Simulation summary

Calculations on Br1 F2 Mn1 (space group P4/mmm) with r2SCAN+U yield a formation energy of -2.06 eV/atom.

Calculations on Co1 Fe3 Li2 O6 (space group C2/m) with r2SCAN+U (remark: the magnetic order is undecided) yield a maximum local moment m_max of 3.98 Bohr magnetons, a saturation magnetization of 1.14 T and a lowest energy among non-FM spin configurations, referenced to FM of -44 meV per magnetic atom.

With r2SCAN, we obtain for Ca2 Cu11 Pd6 (space group R-3m) a formation energy of -0.26 eV/atom.

With r2SCAN+rVV10, we obtain for As2 Cs2 Zr1 (space group Ibam) a formation energy of -0.89 eV/atom.

Calculations on ordered AuI0.5Br0.5 (space group P-421m) with HSE06 yield a calculated direct gap E_g^dir of 2.44 eV.

Calculations on O12 Pd1 S3 Tc1 (space group R-3) with r2SCAN yield an average volume per atom of 13.4 Å3/atom.

Calculations on Zn4TlAs3 (space group P4/mmm) with r2SCAN+rVV10 yield a calculated band gap E_g of 0.00 eV.

Calculations on Fe1 O2 Sc1 (space group R-3m) with r2SCAN+U yield a formation energy of -2.62 eV/atom.

Calculations on Ac1 La1 S2 Se1 (space group Pnma) with HSE06 yield a calculated direct gap E_g^dir of 1.73 eV.

Calculations on half-Heusler NaMgP with r2SCAN yield a net magnetization of 0.00 Bohr magnetons per atom.

Calculations on As1 Mn1 Ni1 (space group P-62m) with PBE yield a mass density of 7.85 g/cm³, a cohesive energy per atom of 4.12 eV/atom and a density of states at the Fermi level of 0.50 per eV per atom.

With r2SCAN, we obtain for As1 Mn1 Ni1 O5 (space group C2/c) a calculated direct gap E_g^dir of 0.69 eV.

With r2SCAN+rVV10 with independent particles and HSE06's gap, where absorption reaches 1 per μm, we obtain for orthorhombic CaHfO3 (space group Pnma) (gap: HSE06, wavelength: 589, thickness: 500) a photon energy at which the absorption coefficient reaches 1 μm⁻¹ of 6.30 eV.

With HSE06, we obtain for Cs1 F4 Rh1 (space group C2/c) a calculated direct gap E_g^dir of 2.70 eV.

With r2SCAN+D4, we obtain for ClO (space group P-1) a formation energy of 0.07 eV/atom.

Calculations on Cu1 F5 Fe1 (space group C2) with r2SCAN+U (remark: the magnetic order is undecided) yield a maximum local moment m_max of 4.03 Bohr magnetons, a saturation magnetization of 0.56 T and a lowest energy among non-FM spin configurations, referenced to FM of -10 meV per magnetic atom.

Calculations on Fe1 Li1 S2 (space group I-42d) with PBE yield a maximum local moment m_max of 2.99 Bohr magnetons, a saturation magnetization of 0.00 T and a lowest energy among non-FM spin configurations, referenced to FM of -493 meV per magnetic atom.

With r2SCAN, we obtain for Ac1 Ba1 Fe1 Mn1 O6 (space group F-43m) a net magnetization of 0.80 Bohr magnetons per atom.

Calculations on Tl2C15F2 (space group Pm) with r2SCAN+rVV10 yield a mass density of 4.63 g/cm³, an energy above the lowest-energy combination of other phases of 16 meV per atom, a cohesive energy per atom of 6.81 eV/atom and a density of states at the Fermi level of 0.01 per eV per atom.

Calculations on RbAgF4 (space group C2/m) with r2SCAN yield a net magnetization of 0.00 Bohr magnetons per atom.

With r2SCAN+rVV10, we obtain for Cl2 F1 Y1 (space group P63/mmc) an average volume per atom of 21.1 Å3/atom.

With r2SCAN, we obtain for B1 F3 Ga2 O3 (space group P31c) a formation energy of -2.60 eV/atom.

Calculations on LuNiAs (space group P63/mmc) with r2SCAN yield a compression modulus of 124 GPa.

Calculations on Be2Ga2Te5 (space group C2) with HSE06 yield a calculated band gap E_g of 1.92 eV.

With r2SCAN+rVV10, we obtain for Cs2InAsBr6 (space group Fm-3m) a mass density of 4.44 g/cm³, an energy above the lowest-energy combination of other phases of 144 meV per atom, a cohesive energy per atom of 2.83 eV/atom and a density of states at the Fermi level of 0.00 per eV per atom.

Calculations on La1 Pt4 Si2 (space group P42/mnm) with PBE yield an average volume per atom of 17.3 Å3/atom.

With HSE06, we obtain for RbErS2 (space group R-3m) (remark: 4f levels left out) a calculated direct gap E_g^dir of 3.94 eV.

With PBE, we obtain for Au4 Ce1 In2 (space group I4/mmm) a net magnetization of 0.00 Bohr magnetons per atom.

Calculations on Fe1 K1 S2 (space group C2/c) with r2SCAN+rVV10 yield a G-modulus of 13 GPa and a Young's modulus E of 32 GPa.

With r2SCAN, we obtain for Na2FeO3 (space group Cmc21) a formation energy of -1.62 eV/atom.

With PBE, we obtain for Ba1 Ir1 Si1 (space group P4/nmm) an average volume per atom of 28.4 Å3/atom.

With PBE, we obtain for Cd2 Sb2 Sr1 (space group P-3m1) a net magnetization of 0.00 Bohr magnetons per atom.